Computed values

## α-AlF3(01-12) at its fivefold site, reaction Al* + 3 F* + PMe3(g) → Al vacancy + AlF3(PMe3)(g) at a top Al atom (originally bonded to 5 F), 1.92 nm² cell
HSE06-D3(BJ)//r2SCAN+rVV10 results
remark: not checked against measurements
overall reaction energy per atom removed: 3.56 eV

## gaseous W(OMe), name: methoxotungsten
ωB97M-V without VV10//ωB97X-D3(BJ) results
remark: a ground state's spin is unsure
dipole moment: 1.38 D

## O-precovered Ru(0001) (0.25 ML, hcp sites, 2×2), Zr atom (bonded to 4 N, and to O and Ru of the surface) of intact adsorbed Zr(NMe2)4, adsorption density 0.99 nm⁻²
PBEsol ΔSCF on r2SCAN+rVV10 geometries results
remark: not checked against measurements; less sure for a transition metal in a compound
core-level Zr 3d5/2 binding-energy shift (relative to Zr bonded to 4 N in gaseous Zr(NMe2)4, after adding the adsorbate-free surface's work function): 0.32 eV

## Si, Ni_{Si} center
DFT-r2SCAN results
distance from the Ni atom to its nearest neighbour, Si (charge 0): 2.21 Å
displacement of the Ni atom from the lattice site (charge 0): 0.22 Å
distance from the Ni atom to its nearest neighbour, Si (charge -1): 2.21 Å
displacement of the Ni atom from the lattice site (charge -1): 0.18 Å

## anatase TiO2 co-doped with 1 Er on Ti and 1 F on O sites per 8 formula units, stress-free, lowest-energy arrangement identified
r2SCAN+rVV10 results
remark: this method missed its lab check; these methods wrongly put other TiO2 phases below rutile
energy relative to the rutile phase: -18.1 meV per formula unit

## pristine Mo(110), trimethoxy(phenyl)silane adsorbed, 1.12 nm² slab cell, gas phase at 10 Pa
transition-state theory on rev-vdW-DF2//r2SCAN+rVV10 results
remark: this method missed its lab check on desorption; crowded by its periodic images
log10 of the equilibrium fractional coverage by the intact molecule, ignoring reactions (250 °C): 0.0

## gas-phase reaction InMe2(NH2) → InMe(NH2) + Me
r2SCAN-D4//PBE0-D3(BJ) results
remark: not checked against measurements
bond dissociation enthalpy at 298 K: 240.3 kJ/mol

## Ga1 In1 O4 Zn1 (R3m), Cr_{Zn} center, modeled as ordered, 1 x 10^20 defects per cm^3 of charge +2 and 2 unpaired spins, ignoring phonon scattering by free carriers, within the RTA at 300 K
PBEsol (partly with r2SCAN force constants) + T-matrix and Boltzmann transport results
remark: the same calculation in r2SCAN missed its lab check on dopants that give free carriers; the defect's scattering is probably a little low; leaves out scattering by the defect's spin or reorientation; the real, disordered material conducts heat much less well
phonon frequency (below which 50% of the heat is carried): 1.4 THz
phonon mean free path (below which 50% of the heat is carried): 230 nm

## bare, unpassivated NiSi(010) (space group No. 62, Pnma setting, b shortest), S atom (in OS; bonded to O, and to Si and Ni of the surface) of reacted SOCl2 (split into OS (on Ni and Si) and 2 × Cl (on Si)), adsorption density 0.89 nm⁻²
PBEsol ΔSCF on r2SCAN+rVV10 geometries results
remark: its lab check passed, but had no case like this; the thin slab distorts; the surface is metastable, as it has a lower form; other products may be lower
core-level S 2p3/2 binding energy (from the Fermi level, calibrated to one measured line): 162.85 eV

## amorphous In-Ga-Zn-O (In:Ga:Zn = 2:1:3), O atom (bonded to 1 In, 1 Ga and 2 Zn; 3.62 Å from the defect) at interstitial H (charge +1; as a hydroxyl; nearest metals Zn at 2.5 Å, Zn at 2.5 Å, In at 2.7 Å, Zn at 2.7 Å and In at 3.0 Å)
DFT-r2SCAN results
remark: such values missed their lab check; a learned potential made the glass
quadrupole coupling C_Q of ¹⁷O: 2.32 MHz
field-gradient asymmetry η: 0.48

## wurtzite CdS (P6_3mc), Co_{i} center
r2SCAN+rVV10 with HSE06 band edges results
remark: a lower state may be missing
zero phonon line (electron capture at charge +2): 1.39 eV
relaxation energy (electron capture at charge +2): 0.44 eV
emission width at 300 K (electron capture at charge +2): 0.37 eV

## low-k OSG Si-C scission by F⁻(aq) with NH4⁺(aq) (cluster model Si(OH)3-CH3), 3 more waters included explicitly, 1 mol dm⁻³ etchant with its components already associated, proceeds associatively
B3LYP-D4/C-PCM results
remark: this method missed its lab check
Gibbs energy rise at 25 °C (between the two points that set ωB97M-V's barrier): 189.1 kJ/mol

## gas-phase reaction NbOF3 → NbOF2 + F
PBE0-D3(BJ) results
Nb-F distance to the leaving ligand in the reactant: 1.857 Å
total Wiberg-Mayer bond order to the leaving ligand: 0.80
relaxed force constant of the bond that breaks: 447 N/m
Bader charge on the leaving ligand in the reactant: -0.65 e
electronic dissociation energy to unrelaxed fragments: 614 kJ/mol

## amorphous HfO2 with 6.7×10¹⁴ OH/cm², reaction O-H* + HfCl4 → O-HfCl3* + HCl at a full inhibitor layer of aniline (bound by aniline + OH* → C6H6N* + H2O; 4.2 per nm²), less one molecule per cell,, slab cell with a surface area of 1.19 nm²
HSE06-D3(BJ)//r2SCAN+rVV10 results
remark: not checked against measurements; from a constrained structure, not a true saddle; one patch of a glass that a learned potential made; the top may be a constrained point on the way into the layer
transition-state energy (relative to the separated reactants): -0.61 eV
shift of the transition-state energy by the inhibitor (inhibited less uninhibited surface, each at its best site): 1.15 eV

## tetragonal ZrO2 (P42/nmc), coherent with the (001) plane of the polar phase at +2% biaxial strain, in its own most stable orientation
HSE06 on r2SCAN+rVV10 geometries results
remark: not checked against measurements; the tetragonal cell is distorted, and is tetragonal only on average
calculated band gap: 5.7 eV

## amorphous In-Ga-Zn-O (In:Ga:Zn = 5:1:6), O atom (neighbours Zn at 1.94 Å (which has 5 O), In at 2.04 Å (6 O), In at 2.18 Å (4 O); 3.98 Å from the defect) at an O vacancy (charge 0; the missing O was bonded to 2 In, 1 Ga and 1 Zn; nearest metals Ga at 1.6 Å, In at 1.8 Å, Zn at 2.3 Å, In at 2.7 Å and In at 3.5 Å), spectral broadening 1 eV, measured ZnO peak used as the energy calibration standard
r2SCAN with half a core hole results
remark: such values missed their lab check; a learned potential made the glass
onset of the O K-edge absorption (where the cross-section reaches 0.25 Mb): 530.82 eV
centroid of the O K-edge absorption (over 528 to 548 eV): 538.49 eV
peak energy of the O K-edge absorption (1st of 4 peaks): 534.3 eV
peak energy of the O K-edge absorption (2nd of 4 peaks): 536.5 eV
peak energy of the O K-edge absorption (3rd of 4 peaks): 540.8 eV
peak energy of the O K-edge absorption (4th of 4 peaks): 543.8 eV

## the gas-phase dissociative electron attachment e⁻ + ZnH(OSiMe3) → ZnH + OSiMe3⁻
PBE0-D3(BJ)//ωB97X-D3(BJ) results
remark: not checked against measurements
thermochemical threshold energy at 0 K: 1.65 eV

## Be + Cl system (two neutral atoms in free space), lowest-lying state found, central collision (b = 0), energy in the centre-of-mass frame
scalar-relativistic ωB97M-V results
remark: not checked against measurements
distance of closest approach (at 1000 eV): 0.2646 Å
distance of closest approach (at 3000 eV): 0.1424 Å

## surface-bound MoOCl on silicon-terminated tetragonal MoSi2(112)
detailed balance with unit sticking on rev-vdW-DF2 results
remark: this method missed its lab check on binding energies
log10 of the desorption rate constant in s⁻¹ (200 °C): -41.2
log10 of the desorption rate constant in s⁻¹ (300 °C): -30.8
log10 of the desorption rate constant in s⁻¹ (400 °C): -23.5

## the gas-phase dissociative electron attachment e⁻ + IrCp(C2H4)(CO) → Ir(C2H4)(CO) + Cp⁻
PBE0-D3(BJ)//ωB97X-D3(BJ) results
remark: not checked against measurements
thermochemical threshold energy at 0 K: 2.43 eV

## bare Cu(111), reaction [C4H10O3P]* + HfCp(NMe2)3 → NMe2* + [C4H10O3P]Hf(C5H5)(NMe2)2* (HfCp(NMe2)3 = (cyclopentadienyl)tris(dimethylamido)hafnium) at a full inhibitor layer of butylphosphonic acid (bound by BuPO3H2 → PC4H10O3* + ½ H2; 5.4 per nm²), 1.48 nm² cell
rev-vdW-DF2//r2SCAN+rVV10 results
remark: not checked against measurements; a product has no bond to the surface, and might desorb; a surface atom is drawn up, over an unknown barrier
reaction energy (from the separated reactants to the adsorbed products): 0.09 eV

## OH-terminated amorphous TiO2 (4.1 groups/nm²) bearing O-Ru(PhEt)(Et-chd·H)* formed from Ru(PhEt)(Et-chd) and O-H*, reaction Ru(PhEt)(Et-chd·H)* + H2 → RuH(PhEt)(Et-chd·H)* + H* (with that H on an atom that held the fragment), slab cell with a surface area of 1.46 nm²
rev-vdW-DF2//r2SCAN+rVV10 results
remark: not checked against measurements; a lower path may exist; one patch of a glass that a learned potential made; the precursor's own reaction is doubtful
activation barrier (from the adsorbed state): 1.17 eV
transition-state energy (relative to the separated reactants): 1.08 eV

## β-Si3N4(0001) surface with 6.0 NH2 and 6.0 NH groups per nm², C atom (in C2H4O; bonded to 3 H and C) of reacted MeCHO (turned into C2H6NO (with NH2 from the slab, on Si)), adsorption density 0.67 nm⁻²
r2SCAN+rVV10 results
remark: other products may be lower
bond length C-H: 1.09 Å
bond length C-C: 1.52 Å
height above the adsorbate-free surface's top heavy atom: 1.9 Å

## gaseous ZrCp(NMe2), name: (cyclopentadienyl)(dimethylamido)zirconium
B2GP-PLYP-D3(BJ)//ωB97X-D3(BJ) results
remark: the singlet is spin-contaminated, so the true gap is probably about twice this
electronic energy of the singlet relative to the triplet: 0.12 eV

## Si(001)-(2×1) with spectator H adatoms and a single Ga atom buried directly below the reaction site, reaction Ge2H6(g) → GeH3* + GeH3* (dissociative adsorption) at the two atoms of one dimer (bare Si and bare Si), lateral cell area of 2.36 nm²
HSE06-D3(BJ)//r2SCAN+rVV10 results
remark: not checked against measurements
adsorption energy before reaction (negative if bound): -0.60 eV
reaction energy (from the separated reactants to the product, at the best site found): -2.03 eV

## H3PO4 + GeH(OH)(GeH3)2 reaction leading to H2O + P(O)(OH)2(OGeH(GeH3)2) in an aqueous medium, pure water as a continuum only, non-dissociated solutes at 1 mol/L
LC-ωPBE-D3(BJ)/SMD//B3LYP-D4 results
remark: checked against only a few measurements
Gibbs energy of reaction at 25 °C: -17.8 kJ/mol

## As dangling bond (backed by one As, one Ga and one In) with added H near the interface of Al2O3 on As-terminated In0.5Ga0.5As(001), 1.3 Å inside In0.5Ga0.5As from interface 2, where its bottom As-terminated (001) surface meets Al2O3
HISS results
remark: one site in one model; a lower structure may be missing; not checked against measurements
binding energy (positive if bound) relative to a free H atom (charge 0 before and after): 3.05 eV
binding energy (positive if bound) relative to a free H atom (Fermi level at mid-gap of In0.5Ga0.5As): 2.59 eV
binding energy (positive if bound) relative to a free H atom (Fermi level at the CBM of In0.5Ga0.5As): 2.17 eV

## (101) surface of α-cristobalite SiO2 with a single-silanol density of 4.9 nm⁻², V atom (in C6H14O3V; bonded to 3 O, and to O of the surface) of the adsorbed product of the step O-H* + VO(OiPr)3 → O-VO(OiPr)2* + iPrOH, adsorption density 0.61 nm⁻²
PBEsol ΔSCF on r2SCAN+rVV10 geometries results
remark: its lab check passed, but had no case like this; its calibration, in a metal, may not carry over; the product may have lower forms; less sure for a transition metal in a compound
core-level V 2p3/2 binding energy (from the vacuum level of the adsorbate-free surface, calibrated to one measured line): 522.49 eV

## interstitial Cl in amorphous In-Ga-Zn-O with an In:Ga:Zn atomic ratio of 1:4:1, site that at charge -1 holds Cl as chloride bridging one Ga cation at 2.40 Å and two In cations at 2.63 and 2.91 Å, Fermi energy at the conduction band bottom, half of one Cl2 molecule as reference
HISS results
remark: a learned potential made the glass; not checked against measurements; one site in one model
formation energy (charge -1): -1.37 eV

## amorphous Al2O3 with 7.2×10¹⁴ OH/cm², reaction AlMe3 → AlMe2* + Me* (AlMe3 = trimethylaluminium) at a full inhibitor layer of (dimethylamino)trimethylsilane (bound by SiMe3(NMe2) + H* → SiC3H9* + C2H7N; 2.7 per nm²), less one molecule per cell,, 1.11 nm² slab cell, gas phase at 10 Pa
transition-state theory on r2SCAN+rVV10 results
remark: not checked against measurements; from a constrained structure, not a true saddle; one patch of a glass that a learned potential made; the product can fall back, so it assumes a further step that takes 1 s; the slab has a lower form; with estimated vibrations
log10 of the net rate per site in s⁻¹, ignoring competing reactions (150 °C): -23.2
log10 of the net rate per site in s⁻¹, ignoring competing reactions (250 °C): -19.0
log10 of the net rate per site in s⁻¹, ignoring competing reactions (350 °C): -16.5

## gas-phase reaction La(OtBu)3 → La(OtBu)2 + OtBu
PBE0-D3(BJ) results
remark: not checked against measurements
bond dissociation enthalpy at 298 K: 436.0 kJ/mol
reaction entropy at 298 K and 1 bar: 185 J/(mol K)

## amorphous In-Zn oxide (In:Zn = 2:1), O atom (bonded to 2 In and 2 Zn; 2.80 Å from the defect) at an O vacancy holding one H (charge +1; as H on metal; the missing O was bonded to 2 In and 2 Zn; nearest metals In at 2.1 Å, Zn at 2.2 Å, Zn at 2.6 Å, In at 2.6 Å and Zn at 3.3 Å)
DFT-r2SCAN results
remark: not checked against measurements; a learned potential made the glass; without the cell's charged background, about 0.2 eV higher per unit of positive charge; with the core hole its sign may differ
initial-state O 1s binding-energy shift (relative to its element's mean in the defect-free film): -0.03 eV
initial-state O 1s binding-energy shift (relative to the same atom without the defect): 0.32 eV